## NaLaFeTaO6 [F-43m, no. 216], external pressure of 6 GPa
PET-OMat-S (machine-learned potential) results
mean atomic volume: 12 Å³/atom

## Sr2SnPbO6 [I4/m, no. 87]
WC results
mean atomic volume: 14 Å³/atom

## ordered Zr0.5Hf0.5Cl3 [P-31m, no. 162]
DFT-LDA results
remark: doubtful: it includes the strain energy of another functional's geometry
E_form: -2.0 eV atom⁻¹

## ordered PtGe0.5Si0.5 [P21/c, no. 14]
DFT (PBE) results
ρ: 12.64 g/cc
nearest-neighbor distance averaged over all atoms: 2.465 angstrom
cell parameter a: 7.389 angstrom
lattice parameter b: 6.095 angstrom
unit-cell edge length c: 5.727 angstrom
lattice angle β of the conventional cell: 90.04 °